Computed values

| Formula | Case | Method | Remark | Quadrupole coupling C_Q of ¹⁷O [MHz] | Field-gradient asymmetry η |
|---|---|---|---|---|---|
| amorphous InGaZnO₄ with a low mass density of 5.24 g cm⁻³ | O atom (bonded to 2 In and 1 Zn at 1.90 to 2.08 Å), defect-free, quenched sample 8 | r2SCAN | such values missed their lab check; a learned potential made the glass | 4.77 | 0.52 |